{"formula": "MgSnO2", "sg": "Aem2, #39", "case": "Va_O⁰ (5-fold site), 32-atom cell, chemical potentials of the pure elements", "xc": "HSE06+D3(BJ)", "remark": "doubtful: it includes the strain energy of another functional's geometry", "defect formation enthalpy ΔH_f [eV]": 5.7}
{"formula": "Ga3Al3N5As", "sg": "P3m1, #156", "case": "F_i⁰, 48-atom cell, chemical potentials of the pure elements", "xc": "rev-vdW-DF2", "remark": "doubtful: it includes the strain energy of another functional's geometry", "defect formation enthalpy ΔH_f [eV]": -3.5}
{"formula": "In2AsSb", "sg": "P1", "case": "neutral As vacancy (site 2 of 2), 32-atom cell, from the pure elements", "xc": "r2SCAN+D3(BJ)", "remark": "doubtful: it includes the strain energy of another functional's geometry", "defect formation enthalpy ΔH_f [eV]": 2.7}
{"formula": "Cu3Ga3Se2Te4", "sg": "Cc, #9", "case": "Te_Se⁰ (site 2 of 2), 24-atom cell, chemical potentials of the pure elements", "xc": "HSE06", "remark": "doubtful: it includes the strain energy of another functional's geometry", "defect formation enthalpy ΔH_f [eV]": 0.4}
{"formula": "In8P4As3Sb", "sg": "P3m1, #156", "case": "Va_P⁰ (site 3 of 4), 48-atom cell, chemical potentials of the pure elements", "xc": "LDA", "remark": "doubtful: it includes the strain energy of another functional's geometry", "defect formation enthalpy ΔH_f [eV]": 2.5}
{"formula": "La2SeSTe4", "case": "Va_La⁰ (next to 4 S, 1 Se and 4 Te) in a sheet, 32-atom cell, chemical potentials of the pure elements", "xc": "PET-OMat-S (machine-learned potential)", "defect formation enthalpy ΔH_f [eV]": 5.9}
{"formula": "IrIn5", "sg": "I4/mcm, #140", "case": "Va_Ir⁰, 24-atom cell, Ir-rich growth conditions", "xc": "LDA", "remark": "doubtful: it includes the strain energy of another functional's geometry", "defect formation enthalpy ΔH_f [eV]": 1.0}
{"formula": "Al2BAs3", "sg": "Imm2, #44", "case": "B_i⁰, 30-atom cell, chemical potentials of the pure elements", "xc": "MACE-MPA-0 (machine-learned potential)", "defect formation enthalpy ΔH_f [eV]": 1.1}
{"formula": "Ba7BiSb2O2", "sg": "I4/mmm", "case": "neutral H interstitial, 24-atom cell, from the pure elements", "xc": "r2SCAN", "defect formation enthalpy ΔH_f [eV]": -0.6}
{"formula": "LaRh6In5", "sg": "Cmmm", "case": "neutral Rh vacancy (13-fold site), 36-atom cell, from the pure elements", "xc": "PBEsol", "defect formation enthalpy ΔH_f [eV]": 0.7}
{"formula": "Ir2NiCu2Al3", "sg": "Cmm2", "case": "neutral H interstitial, 32-atom cell, from the pure elements", "xc": "PBEsol", "defect formation enthalpy ΔH_f [eV]": 0.3}
{"formula": "zinc(II) oxide (ZnO)", "sg": "Pbca, #61", "case": "Va_Zn⁰, 32-atom cell, Zn-rich growth conditions", "xc": "PET-OMat-S (machine-learned potential)", "defect formation enthalpy ΔH_f [eV]": 5.2}
{"formula": "Y4Cu2ZnGa", "sg": "R-3m, #166", "case": "Va_Y⁰ (next to 4 Cu, 3 Ga and 1 Zn), 32-atom cell, chemical potentials of the pure elements", "xc": "PET-OMat-S (machine-learned potential)", "defect formation enthalpy ΔH_f [eV]": 2.0}
{"formula": "SrZn2Al6", "sg": "P4/mmm, #123", "case": "Va_Sr⁰, 36-atom cell, chemical potentials of the pure elements", "xc": "AM05", "remark": "doubtful: it includes the strain energy of another functional's geometry", "defect formation enthalpy ΔH_f [eV]": 2.5}
{"formula": "TaSnS3Se", "sg": "P3m1, #156", "case": "Va_S⁰ (site 1 of 3), 24-atom cell, chemical potentials of the pure elements", "xc": "MACE-MPA-0 (machine-learned potential)", "remark": "doubtful: it includes the strain energy of another functional's geometry", "defect formation enthalpy ΔH_f [eV]": 2.4}
{"formula": "Mg3Y3PtCuZn", "sg": "P3, #143", "case": "Va_Y⁰, 27-atom cell, chemical potentials of the pure elements", "xc": "PET-OMat-S (machine-learned potential)", "defect formation enthalpy ΔH_f [eV]": 2.5}